Simulation summary

When N_i in bromellite (BeO) (lowest-energy structure on the migration pathway) is calculated with HSE06 (remark: not checked against measurements), the minimum eigenvalue of the elastic dipole tensor P(q = -3), electron chemical potential at the VBM (positive for a defect that expands the host) is 24.8 eV, the P2 (principal elastic dipole components ordered P1 ≤ P2 ≤ P3, positive = expansive), q = -3, EF = E_VBM is 34.6 eV and the highest elastic dipole principal value for the defect with charge -3, Fermi level at the top of the valence band (expansion positive) is 42.9 eV. We ran r2SCAN on Nb on Pd's site in amorphous Pd80Si20 (mean over sites) (remark: not checked against measurements; a learned potential made the glass; some hops differ from the host atom's; sites were chosen for an easy hop of the host's atom) and found that its binding energy to a neighboring Pd vacancy (positive = attractive) is -0.08 eV. We ran ωB97X-D3(BJ) on the transition state of the gas-phase ligand exchange RhCl3 + SiH3N(CH3)2 → Rh(N(CH3)2)Cl2 + SiH3Cl (singlet path) and found that its interatomic distance R(Rh-Cl) of the cleaving bond is 2.35 Å, its Mayer bond order for the Rh-Cl bond being cleaved is 0.61, its interatomic distance R(Si-N) of the cleaving bond is 1.99 Å, its Mayer bond order for the Si-N bond being cleaved is 0.61, its length of the forming Rh–N bond is 1.93 Å and its Mayer bond index for the forming Rh-N bond is 0.81. When a nearest-neighbor W_Hf–Vac_O pair in HfZrO4 (Pc) (polar orthorhombic phase, Hf and Zr in alternate (001) planes, charge -1, spin 1/2, on the O site with 1 Hf and 2 Zr at a mean 2.11 Å, about C1 symmetry, nucleus: Zr with 6 O at 2.15 to 2.40 Å and 1 W at 2.81 Å, 2.81 Å from the atom with the most spin) is calculated with HSE06 (remark: hardly checked against measurements for such a metal; this charge is never the stable one; the ground state is unsure; the isotropic part lacks core polarization), the anisotropic component (A∥ − A_iso)/2 of the ⁹¹Zr hyperfine tensor is 1.78 MHz.